compound  symmetry  functional  remark  calculated VBM–CBM gap [eV]  lab value
beryllium selenide (BeSe)  #129  DD-r²SCANH  -  4.33  BeSe (adamantine, F-43m): band gap = 4.3 eV (300 K)
SrCu2Ga  #166  SCAN  -  0.00  -
ordered Sn0.5Ge0.5N  #122  DFT-HSE06  doubtful  0.42  -
Ba3Sr  Pmm2  DFT-HSE06  -  0.00  -